Computed values

When Mg_i in ZnO (charge state +2, free-carrier scattering neglected, defect concentration 1 × 10²⁰ cm⁻³) is calculated with r2SCAN + T-matrix and Boltzmann transport (remark: this method missed its lab check on dopants that give free carriers; the defect's scattering is probably a little low; the longest shear waves are probably too slow; rough, as an atom is too loosely held to be harmonic), the average defect scattering rate of 0.5 THz phonons from the force-constant difference alone is 5.7 ns⁻¹ and the average defect scattering rate of 1 THz phonons from the force-constant difference alone is 3.6 ns⁻¹.
We ran HSE06 (partly with r2SCAN force constants) + T-matrix and Boltzmann transport on Se_O in monoclinic HfO2 (P2_1/c, #14) (neutral defect at a three-coordinate O site, Se displaced from the site on relaxation, 1×10²⁰ defects per cm³) (remark: the same calculation in r2SCAN missed its lab check; the host's anharmonic force constants fit less well than usual) and found that its average defect scattering rate of 1.5 THz phonons from the force-constant difference alone is 3.8 ns⁻¹, its average defect scattering rate of 2 THz phonons from the force-constant difference alone is 17 ns⁻¹, its average defect scattering rate of 3 THz phonons from the force-constant difference alone is 69 ns⁻¹, its average defect scattering rate of 4 THz phonons from the force-constant difference alone is 78 ns⁻¹, its average defect scattering rate of 6 THz phonons from the force-constant difference alone is 130 ns⁻¹ and its average defect scattering rate of 8 THz phonons from the force-constant difference alone is 130 ns⁻¹.
When interstitial N in zinc-blende BP (F-43m) (charge -1, no free-carrier scattering, 1e20 defects/cm³) is calculated with HSE06 (partly with r2SCAN force constants) + T-matrix and Boltzmann transport (remark: the same calculation in r2SCAN missed its lab check on dopants that give free carriers; from a small supercell, whose images affect the defect strongly; rough, as an atom is too loosely held to be harmonic), the average defect scattering rate of 1.5 THz phonons from the force-constant difference alone is 0.026 ns⁻¹, the average defect scattering rate of 2 THz phonons from the force-constant difference alone is 0.10 ns⁻¹, the average defect scattering rate of 3 THz phonons from the force-constant difference alone is 1.4 ns⁻¹, the average defect scattering rate of 4 THz phonons from the force-constant difference alone is 120 ns⁻¹, the average defect scattering rate of 6 THz phonons from the force-constant difference alone is 32 ns⁻¹ and the average defect scattering rate of 8 THz phonons from the force-constant difference alone is 76 ns⁻¹.
We ran PBEsol (partly with r2SCAN force constants) + T-matrix and Boltzmann transport on interstitial Mg in ZnInGaO4 (R3m) (ordered model, charge +2, no free-carrier scattering, 1e20 defects/cm³) (remark: the same calculation in r2SCAN missed its lab check on dopants that give free carriers; the defect's scattering is probably a little low; the real, disordered material conducts heat much less well) and found that its average defect scattering rate of 0.5 THz phonons from the force-constant difference alone is 0.035 ns⁻¹, its average defect scattering rate of 1 THz phonons from the force-constant difference alone is 0.55 ns⁻¹ and its average defect scattering rate of 1.5 THz phonons from the force-constant difference alone is 3.5 ns⁻¹.
We ran PBEsol (partly with r2SCAN force constants) + T-matrix and Boltzmann transport on La on C's site in C (Fd-3m) (neutral, 1 unpaired electron, 1e20 defects/cm³) (remark: the same calculation in r2SCAN missed its lab check; leaves out scattering by the defect's spin or reorientation; rough, as its electronic state depends on the k-points; the force constants are rough; sensitive to a small gap between the defect's levels) and found that its average defect scattering rate of 4 THz phonons from the force-constant difference alone is 1.2 ns⁻¹, its average defect scattering rate of 6 THz phonons from the force-constant difference alone is 7.7 ns⁻¹, its average defect scattering rate of 8 THz phonons from the force-constant difference alone is 38 ns⁻¹, its average defect scattering rate of 12 THz phonons from the force-constant difference alone is 310 ns⁻¹, its average defect scattering rate of 16 THz phonons from the force-constant difference alone is 190 ns⁻¹ and its average defect scattering rate of 24 THz phonons from the force-constant difference alone is 140 ns⁻¹.
We ran r2SCAN + T-matrix and Boltzmann transport on Mn_i in 3C-SiC (defect conc. 1E20/cm3, q = +2, 5 unpaired e⁻, excl. free-carrier scattering) (remark: this method missed its lab check on dopants that give free carriers; the defect's scattering is probably a little low; leaves out scattering by the defect's spin or reorientation) and found that its average defect scattering rate of 2 THz phonons from the force-constant difference alone is 0.081 ns⁻¹, its average defect scattering rate of 3 THz phonons from the force-constant difference alone is 0.47 ns⁻¹, its average defect scattering rate of 4 THz phonons from the force-constant difference alone is 1.7 ns⁻¹, its average defect scattering rate of 6 THz phonons from the force-constant difference alone is 11 ns⁻¹, its average defect scattering rate of 8 THz phonons from the force-constant difference alone is 66 ns⁻¹ and its average defect scattering rate of 12 THz phonons from the force-constant difference alone is 160 ns⁻¹.
We ran HSE06 (partly with r2SCAN force constants) + T-matrix and Boltzmann transport on Na_Ga in β-Ga2O3 (C2/m, #12) (Ga(oct) site, charge state 0, [defect] = 1 × 10²⁰ cm⁻³) (remark: the same calculation in r2SCAN missed its lab check; the longest shear waves are probably too slow; rough, as an atom is too loosely held to be harmonic) and found that its average defect scattering rate of 1 THz phonons from the force-constant difference alone is 15 ns⁻¹.
We ran HSE06 (partly with r2SCAN force constants) + T-matrix and Boltzmann transport on Cu_Mg in MgO (uncharged, spin moment 1 μ_B per defect, 1e20 defects per cm³) (remark: the same calculation in r2SCAN missed its lab check; leaves out scattering by the defect's spin or reorientation; from a small supercell, whose images affect the defect strongly) and found that its average defect scattering rate of 2 THz phonons from the force-constant difference alone is 41 ns⁻¹, its average defect scattering rate of 3 THz phonons from the force-constant difference alone is 290 ns⁻¹, its average defect scattering rate of 4 THz phonons from the force-constant difference alone is 150 ns⁻¹, its average defect scattering rate of 6 THz phonons from the force-constant difference alone is 55 ns⁻¹, its average defect scattering rate of 8 THz phonons from the force-constant difference alone is 31 ns⁻¹ and its average defect scattering rate of 12 THz phonons from the force-constant difference alone is 49 ns⁻¹.
When As_N in beta-Si3N4 (6h site of nitrogen, -2 charge state, off-site relaxed As, no scattering by free carriers, 1·10²⁰ defects per cm³) is calculated with HSE06 (partly with r2SCAN force constants) + T-matrix and Boltzmann transport (remark: the same calculation in r2SCAN missed its lab check on dopants that give free carriers; the defect's scattering is probably a little low; this method makes the pure crystal's conductivity far too high), the average defect scattering rate of 2 THz phonons from the force-constant difference alone is 0.83 ns⁻¹, the average defect scattering rate of 3 THz phonons from the force-constant difference alone is 7.8 ns⁻¹, the average defect scattering rate of 4 THz phonons from the force-constant difference alone is 21 ns⁻¹, the average defect scattering rate of 6 THz phonons from the force-constant difference alone is 200 ns⁻¹, the average defect scattering rate of 8 THz phonons from the force-constant difference alone is 220 ns⁻¹ and the average defect scattering rate of 12 THz phonons from the force-constant difference alone is 200 ns⁻¹.
When Ta_Al in AlAs (charge state +2, free-carrier scattering neglected, defect concentration 1 × 10²⁰ cm⁻³) is calculated with PBEsol (partly with r2SCAN force constants) + T-matrix and Boltzmann transport (remark: the same calculation in r2SCAN missed its lab check on dopants that give free carriers; the defect's scattering is probably a little low; from a small supercell, whose images affect the defect strongly), the average defect scattering rate of 0.5 THz phonons from the force-constant difference alone is 0.054 ns⁻¹, the average defect scattering rate of 1 THz phonons from the force-constant difference alone is 1.0 ns⁻¹, the average defect scattering rate of 1.5 THz phonons from the force-constant difference alone is 7.4 ns⁻¹, the average defect scattering rate of 2 THz phonons from the force-constant difference alone is 45 ns⁻¹, the average defect scattering rate of 3 THz phonons from the force-constant difference alone is 66 ns⁻¹ and the average defect scattering rate of 4 THz phonons from the force-constant difference alone is 62 ns⁻¹.
When Ir on Ga's site in zinc-blende GaAs (F-43m) (neutral, 1e20 defects/cm³) is calculated with PBEsol (partly with r2SCAN force constants) + T-matrix and Boltzmann transport (remark: the same calculation in r2SCAN missed its lab check; rough, as its electronic state depends on the k-points; the force constants are rough; sensitive to a small gap between the defect's levels), the average defect scattering rate of 0.5 THz phonons from the force-constant difference alone is 0.74 ns⁻¹, the average defect scattering rate of 1 THz phonons from the force-constant difference alone is 150 ns⁻¹, the average defect scattering rate of 1.5 THz phonons from the force-constant difference alone is 75 ns⁻¹, the average defect scattering rate of 2 THz phonons from the force-constant difference alone is 60 ns⁻¹, the average defect scattering rate of 3 THz phonons from the force-constant difference alone is 64 ns⁻¹ and the average defect scattering rate of 4 THz phonons from the force-constant difference alone is 11 ns⁻¹.